{"formula": "SrYPt2Zn2", "sg": "P-3m1", "xc": "DFT (PBEsol)", "remark": "doubtful", "DOS within ~0.2 eV of EF [states/eV per atom]": 0.565}
{"formula": "Mg3ZnSn2O8", "sg": "R-3m", "xc": "DD-RSH-CAM+SOC", "theoretical smallest direct gap [eV]": 4.855}
{"formula": "TaV5Sn6", "sg": "Immm", "xc": "GAM", "DOS within ~0.4 eV of EF [states/eV per atom]": 0.798}
{"formula": "NiP2", "sg": "P21/c", "measured": "NiP2 (C2/c): formation enthalpy = -0.447 eV/atom (298 K)", "xc": "DFT-LDA", "formation energy [eV/atom]": -0.39}
{"formula": "Zn2Al2O5", "sg": "Ima2", "xc": "HSE06 hybrid DFT", "average electron effective mass [m_e]": 0.33}
{"formula": "BaWO3", "sg": "Pm-3m", "xc": "DFT (PBEsol)", "atomic volume [Å^3/atom]": 13.0}
{"formula": "CaScB4", "sg": "P6/mmm", "xc": "DFT (PBEsol)", "DOS within ~0.2 eV of EF [states/eV per atom]": 0.223, "Voigt–Reuss–Hill shear modulus [GPa]": 152.2, "isotropic Young's modulus in the Voigt–Reuss–Hill (VRH) scheme [GPa]": 346.3, "stiffness matrix element C11 [GPa]": 408.8, "stiffness matrix element C12 [GPa]": 44.34, "stiffness matrix element C13 [GPa]": 51.16}
{"formula": "Ta4Mo3", "sg": "P6/mmm", "xc": "PET-OMat-S (machine-learned potential)", "atomic volume [Å^3/atom]": 17.6}
{"formula": "La2YHf", "sg": "Pmmm", "xc": "DFT (PBEsol)", "softest optical mode frequency at q = 0 (negative if unstable) [cm⁻¹]": 55.13}
{"formula": "Pt8Cu", "sg": "I4/mmm", "xc": "DFT (PBEsol)", "formation energy [eV/atom]": -0.04}
{"formula": "AgAl3As2Te2", "sg": "P-4m2", "xc": "r2SCAN meta-GGA", "remark": "without LO-TO splitting", "ω_max(Γ) [cm⁻¹]": 377}
{"formula": "K3InBr4", "sg": "I4/mmm", "case": "ε_biax = +2.4% in the (001) plane", "xc": "GW (G0W0 from PBEsol)", "theoretical smallest direct gap [eV]": 4.041}
{"formula": "LaNbS4", "sg": "C2/c", "xc": "HSE06 hybrid DFT", "mean Nb–neighbor distance (6 nearest neighbors) [Å]": 2.467}
{"formula": "TaW3Mo4", "sg": "Pmmm", "xc": "MS0", "formation energy [eV/atom]": -0.09}
{"formula": "Ga5AlP4As2", "sg": "P3m1", "case": "ε = +2% along [11-20], all other strain components zero", "xc": "WC", "theoretical smallest direct gap [eV]": 0.667}
{"formula": "Ba2ZrTiS6", "sg": "Fm-3m", "xc": "BLYP", "formation energy [eV/atom]": -1.77}